Calculated properties

Ge cluster model GeH2F-GeH3 undergoing Ge-Ge oxidation by HO2⁻ in water, multistep oxidation in 1 M etchant with 3 extra explicit solvent waters
functional: ωB97M-V/SMD//B3LYP-D4
remark: this method missed its lab check; probably too high, as this functional overestimates saddles with a long O-O bond; ωB97M-V's barriers for Ge and SiGe are far above those from measured etch rates
gas-phase electronic part of the Gibbs energy barrier at 25 °C: 74.0 kJ/mol
continuum solvation part of the Gibbs energy barrier at 25 °C: 21.8 kJ/mol
zero-point part of the Gibbs energy barrier at 25 °C: -5.5 kJ/mol
thermal enthalpy part of the Gibbs energy barrier at 25 °C: -1.7 kJ/mol
entropic (-TΔS) part of the Gibbs energy barrier at 25 °C: 3.4 kJ/mol

hydroxylated monoclinic ZrO2(-111), with 4.5 bridging OH per nm², reaction O-H* + Hf(NEtMe)4 → O-Hf(NEtMe)3* + HNEtMe (first ligand exchange), 1.33 nm² cell
functional: ωB97M-V//r²SCAN+rVV10
remark: not checked against measurements
adsorption energy before reaction (negative if bound): -2.41 eV
reaction energy (from the separated reactants to the separated products): -2.56 eV
reaction energy (from the separated reactants to the separated products, at the best site found): -3.33 eV
reaction energy (from the separated reactants to the adsorbed products, before desorption): -3.16 eV
desorption energy of the gaseous product: 0.60 eV